Calculated properties

interstitial oxygen in amorphous indium zinc oxide (In:Zn = 1:5) (averaged over sites) was studied in r²SCAN + transition-state theory (remark: a learned potential made the glass; not checked against measurements; it may sooner change its charge at most sites; a lower hop is often missed), where its log10 Γ for the lowest-barrier hop of the extra oxide ion, Γ in s⁻¹, q = -2, 100 °C equals -2.3, its log10 Γ for the lowest-barrier hop of the extra oxide ion, Γ in s⁻¹, q = -2, 250 °C equals 2.1 and its log10 Γ for the lowest-barrier hop of the extra oxide ion, Γ in s⁻¹, q = -2, 400 °C equals 4.5. Within optB88-vdW//rev-vdW-DF2, ruthenium cyclo[CH2CHCHCHCHCH] species on Al/Ru-terminated RuAl(110) (remark: the same calculation in rev-vdW-DF2 missed its lab check; an adsorbate's ring lies on the surface, and has nearly left its metal) is found to have a formation energy w.r.t. Ru(s) + CH4(g) + H2(g) of 5.80 eV. V_Ga close to the coherent Al0.5Ga0.5N/GaN(0001) heterointerface, Al0.5Ga0.5N strained to GaN (in GaN, 6.2 Å from interface 1 (GaN (0001), Ga face, against Al0.5Ga0.5N), 4 N neighbours) was studied in HSE06 hybrid DFT (remark: one site in one model), where its integrated spin density in charge state 0 equals 3 μB, its R_min(N-N) across the vacancy (charge 0) equals 3.44 angstrom and its largest atomic Hirshfeld spin population, on N, charge state 0 equals 0.72 μB. An O atom (in C5H7O2; bonded to C; accepting 3 H bonds from O) of reacted acetylacetone (enol) (split into C5H7O2 (on Hf) and H (on O)) on hydroxylated monoclinic HfO2(-111), with 2.3 terminal OH, 2.3 bridging OH and 2.3 H2O per nm² (coverage 0.76 per nm²) was studied in HSE06 ΔSCF on r²SCAN+rVV10 geometries (remark: not checked against measurements; other products may be lower), where its O 1s binding energy shift relative to O bonded to C in gas-phase acetylacetone equals -1.03 eV. The band of the O-H stretch of OH bonded to Zn (one mode per cell) at the reacting site after the step O-H* + HfCl4 → O-HfCl3* + HCl on hydroxylated wurtzite ZnO(0001), with 5.6 bridging OH per nm² (1.1 nm² cell) was studied in r²SCAN+rVV10 (remark: such values missed their lab check in r2SCAN+rVV10; the slab has an unscreened polarization field; the product may have lower forms), where its ν̃_harm equals 3808 1/cm, its anharmonic frequency (Morse estimate) equals 3620 1/cm and its ω_harm (D in place of H) equals 2772 1/cm. An O atom (bonded to 4 In; 2.61 Å from the defect) at two interstitial H from a split H2 (charge 0; as one H on metal and a hydroxyl; the metals nearest to either H are In at 1.8 Å, Ga at 2.6 Å, In at 2.7 Å, In at 2.7 Å and In at 2.8 Å) in amorphous In-Ga oxide (In:Ga = 2:1) was studied in r2SCAN meta-GGA (remark: such values missed their lab check; a learned potential made the glass; the sign means little, as η is near 1), where its C_Q(¹⁷O) equals -2.93 MHz and its asymmetry parameter η of the electric field gradient tensor equals 0.97. Within ωB97M-V/SMD//B3LYP-D4, the aqueous cleavage of the Ge-Ge bond of Ge(GeH3)2(OH)-GeH3 (a cluster model of germanium) by F⁻ with NH4⁺ (microsolvated by 3 additional H2O, c(preassociated etchant) = 1 mol/L, direct path without an adduct) (remark: this method missed its lab check; ωB97M-V's barriers for Ge and SiGe are far above those from measured etch rates) is found to have a free energy of activation ΔG_act (25 °C, max. rise from reactants or any prior minimum) of 130.8 kJ mol⁻¹ and a common logarithm of the transition-state theory (TST) rate per bond per second with 1 molar pre-associated etchant at 25 °C of -10.1. An ordered monolayer of the carboxylic acid C7H6O2 (R-COOH → RCOO* + ½ H2, R = phenyl) on bare Pd(111) substrate was studied in optB88-vdW on rev-vdW-DF2 geometries (remark: not checked against measurements; r2SCAN+rVV10's magnetism here may be an artefact; a small difference, which magnifies errors; at one density or more, without spin, though the layer may be magnetic), where its energy change per molecule added on taking the packing density from 4.36 to 5.09 per nm² (negative if energy is released) equals -1.2 eV.